Al-substituted In2O3 (Ia-3, 1.56% of In atoms replaced, dopant density 4.8×10²⁰ cm⁻³), periodic array of neutral dopants, site beside 6 O, at the undoped r2SCAN lattice, a competing form, moved to the site beside 6 O, site symmetry 2 by r2SCAN (remark: not checked against measurements) => energy relative to the preferred form with site symmetry -3 0.21 eV, mean nearest-neighbor distance of Al 2.007 Å, shortest nearest-neighbor distance of Al 1.943 Å, longest nearest-neighbor distance of Al 2.071 Å, displacement of Al from the lattice site 0.01 Å